[MS0] Ta₃VPt₄ intermetallic in No. 42 (remark: doubtful: it includes the strain energy of another functional's geometry): energy of mixing from VPt and TaPt in the Pmma structure = -41.40 meV/atom
[RPA@r2SCAN] TaV₃Pt₄ intermetallic in No. 42: energy of mixing from VPt and TaPt in the Pmma structure = -1.181 meV/atom
[MS0] TaVPt₂ intermetallic in No. 12 (remark: doubtful: it includes the strain energy of another functional's geometry): energy of mixing from VPt and TaPt in the Pmma structure = -17.44 meV/atom